Computed values

With PBEsol, we obtain for the band of the antisymmetric C-H stretch of CH3 bonded to O (4 modes per cell) at the reacting site after the step O-Hf(OMe)3* + H2O → O-Hf(OH)(OMe)2* + MeOH (earlier: Hf(OMe)4 monomer binds at O-H and loses OMe as MeOH) on Q³ α-cristobalite SiO2(101) surface (4.9 SiOH nm⁻²) (computational cell 1.6 nm² in area) (remark: such values missed their lab check in r2SCAN+rVV10; the product may have lower forms) an intensity-weighted mean harmonic frequency of 2987 cm⁻¹.

With rev-vdW-DF2, we obtain for the band of the antisymmetric N-H stretch of hydrogen-bonded NH2 bonded to Hf and Si (mixed with the N-H stretch of weakly hydrogen-bonded NH2 bonded to Hf and Si; one mode per cell) at the reacting site after the step N-H* + HfI4 → N-HfI3* + HI on β-Si3N4(0001) with 6.0 NH2/nm² and 6.0 NH/nm² (computational cell 1.5 nm² in area) (remark: such values missed their lab check in r2SCAN+rVV10; the product may have lower forms) a vibrational frequency in the harmonic approximation of 3375 cm⁻¹.

With PBEsol at r2SCAN's lattice, we obtain for a defect pair of hydrogen in an interstitial position and an oxygen interstitial (H_i–O_i) in polar orthorhombic HfO2 (space group Pca21, no. 29) (charge -3, C1 symmetry, local vibrational mode: the 3rd highest of 4) an ω_harm (96-site cell, 1 k-point) of 978 cm⁻¹.